Crystal  Theory  Minimum adsorbate–surface O–Pt distance [angstrom]  Intramolecular O–H bond length of the adsorbed species [angstrom]
H$_2$O/Pt(111) adsorption system  rev-vdW-DF2  2.37  0.98